Formula	Case	Theory	Remark	Result
Si(100)-(2×1) with one OH and one H on each dimer (OH all on the same side of the row) and adsorbed HCl	coverage 0.85 per nm², intact	RPA@PBEsol//r²SCAN+rVV10	not checked against measurements	electronic adsorption energy ΔE_ads, exothermic negative -0.34 eV
gaseous MoI3	-	PBE0-D3(BJ)	-	quartet-to-broken-symmetry-doublet energy difference 65.4 kJ/mol